{"formula": "MoFe4", "sg": "I4/mmm", "case": "(101) surface, 8.4 Å film", "xc": "r²SCAN", "remark": "doubtful", "work function [eV]": 4.06}
{"formula": "lanthanum cobalt germanide (LaCoGe)", "sg": "P4/nmm", "case": "neutral interstitial Ge, 24-atom host supercell, chemical potentials taken from the elemental phases", "xc": "PBEsol", "formation enthalpy [eV]": 1.83}
{"formula": "Hf5TiZr2O2", "sg": "I4/mmm", "xc": "HSE06", "remark": "doubtful: it includes the strain energy of another functional's geometry", "ΔHf [eV/atom]": -1.08}
{"formula": "strontium bismuth oxide (SrBi2O6)", "sg": "P-31m", "xc": "evGW0@r2SCAN", "calculated widest DOS gap near the Fermi level EF [eV]": 3.398, "calculated E_LUMO − E_HOMO [eV]": 3.398, "experiment": "optical gap = 2.0 eV (diffuse reflectance)"}
{"formula": "layered perovskite Sr2RuO4", "sg": "I4/mmm", "case": "Re substituting for Ru, 1 in 5", "xc": "r²SCAN", "spin polarization around the Fermi energy [%]": -83.06}
{"formula": "Cd3HgSe2S2", "sg": "Amm2", "xc": "Stillinger-Weber (force field)", "vt (polycrystal) [km/s]": 2.307, "Debye temperature from elastic constants [K]": 256.8}
{"formula": "Si8C7Ge", "sg": "Pmm2", "case": "B substituting for C (site 2 of 5), 1 in 14", "xc": "HSE06", "average DOS within approximately ±0.4 eV of the Fermi level [states/eV per atom]": 0.019}
{"formula": "barium thorium silver selenide (Ba2ThAg2Se5)", "sg": "C2/m", "case": "(100) face, t_film = 19.0 Å", "xc": "r2SCAN+D3(BJ)", "E_surf [J/m2]": 0.65}